First-principles data

- CaSn5Te6 (C2/m): r²SCAN+rVV10 specific heat c<sub>v</sub> at 298 K 0.210 J/g·K